DFT results

crystal & symmetry & method & result \\
\hline
orthorhombic Sc₂NiPd₅ & Pbam, orthorhombic & r2SCAN meta-GGA & mean atoms-in-molecules (AIM) basin volume for Sc 9.8 Å³; mean atoms-in-molecules (AIM) basin volume for Ni 13.3 Å³; mean atoms-in-molecules (AIM) basin volume for Pd 17.7 Å³ \\
hexagonal Hf₂PtP₂ & P6₃/mmc, hexagonal & r2SCAN meta-GGA & mean atoms-in-molecules (AIM) basin volume for Hf 13.7 Å³; mean atoms-in-molecules (AIM) basin volume for Pt 19.6 Å³; mean atoms-in-molecules (AIM) basin volume for P 19.6 Å³ \\
monoclinic PtCuZn₄ & C2/m, monoclinic & r2SCAN meta-GGA & mean atoms-in-molecules (AIM) basin volume for Pt 19.8 Å³; mean atoms-in-molecules (AIM) basin volume for Cu 12.7 Å³; mean atoms-in-molecules (AIM) basin volume for Zn 12.2 Å³ \\
monoclinic Y₄Rh & Pm, monoclinic & r2SCAN meta-GGA & mean atoms-in-molecules (AIM) basin volume for Y 26.7 Å³; mean atoms-in-molecules (AIM) basin volume for Rh 38.2 Å³ \\